DFT results

Within r2SCAN+rVV10, a loss peak (mostly the O-H stretch of OH bonded to La) in the infrared difference spectrum (after less before, reacting groups only, field normal to the surface, 20 cm-1 line width) of the step La-O-H* + Hf(NMe2)4 → La-O-Hf(NMe2)3* + HNMe2 (earlier: LaCp3 binds at O-H and loses Cp as CpH, then H2O replaces the grafted group's Cp with OH, releasing CpH (twice)) on α-cristobalite SiO2(101) with 4.9 single silanols per nm² (1.6 nm² cell) (remark: not checked against measurements; other bonds also changed, which the equation doesn't show; the product may have lower forms) is found to have an infrared intensity lost (per cell, as that of one line of the same height) of 45 km/mol.

A loss peak (mostly the antisymmetric N-H stretch of weakly hydrogen-bonded NH2 bonded to Hf and Si) in the infrared difference spectrum (after less before, reacting groups only, field normal to the surface, 20 cm-1 line width) of the step N-HfCl(NH2)2* + NH3 → N-Hf(NH2)3* + HCl (earlier: HfCl4 binds at N-H and loses Cl as HCl, then NH3 replaces the grafted group's Cl with NH2, releasing HCl (twice)) on β-Si3N4(0001) with 6.0 NH2 and 6.0 NH per nm² (1.5 nm² cell) was studied in r2SCAN+rVV10 (remark: not checked against measurements; the product may have lower forms), where its infrared intensity lost (per cell, as that of one line of the same height) equals 11 km/mol.

Within r2SCAN+rVV10, a loss peak (mostly the O-H stretch of OH bonded to two Hf) in the infrared difference spectrum (after less before, reacting groups only, field normal to the surface, 20 cm-1 line width) of the step O-H* + MoO2Cl2 → O-MoO2Cl* + HCl on amorphous HfO<sub>2</sub> surface with 6.7 OH groups per nm² (cell covering 1.2 square nanometres) (remark: not checked against measurements; one small patch, and a learned potential made the glass; the product may have lower forms) is found to have an infrared intensity lost (per cell, as that of one line of the same height) of 48 km/mol.

A loss peak (mostly the Si-H stretch of SiH bonded to four Mo) in the infrared difference spectrum (after less before, reacting groups only, field normal to the surface, 20 cm-1 line width) of the step SiH2* → SiH* + H* (earlier: SiH4 dissociates at its bond to H, then the fragment gives H to the face) on clean Mo(110) surface (cell covering 1.1 square nanometres) was studied in r2SCAN+rVV10 (remark: not checked against measurements; the product may have lower forms), where its infrared intensity lost (per cell, as that of one line of the same height) equals 33 km/mol.